Formula	Space group	Case	Theory	Result	measured
AlGa3P3As	Amm2	-	DFT (LDA)	enthalpy of mixing ΔH_mix from the Amm2 end members Ga4P3As and Al4P3As -2.707 meV/atom	-
chalcopyrite silver aluminum selenide	-	(110) facet, d_slab = 8.4 Å	PET-OMAD-S (machine-learned potential)	surface energy per unit area 0.38 J/m2	-
ordered Zr0.25Ti0.75O2	P2/m	neutral oxygen vacancy defect (site 2 of 4), 48-site supercell, all Δμ = 0 relative to the elemental phases	MACE-MPA-0 (machine-learned potential)	E_form 3.80 eV	-
rock-salt PbSe	Fm-3m	(001) surface, 18.3 Å film	DFT-PBE	CBM depth below vacuum 3.65 eV	PbSe (Fm-3m): electron affinity 4.2 eV
Hf2Se6Sn	-	ultrathin sheet	DFT-PBEsol	ionization energy 5.73 eV	-
Hf2KLaO6	I-42m	substitutional scandium on the lanthanum site, site fraction 1/4	TPSS	computed largest energy gap near the Fermi level 3.965 eV; computed energy of the lowest unoccupied state relative to the highest occupied state 3.965 eV	-
β-zirconium nitride chloride	-	ultrathin sheet, 2-layer slab	optB88-vdW	CBM depth below vacuum 5.11 eV	-
ordered Ta0.25Nb0.75Se2	-	ultrathin sheet	DFT-PBEsol	near-Fermi-level density of states (DOS, window half-width ≈ 0.4 eV) 0.673 states/eV per atom	-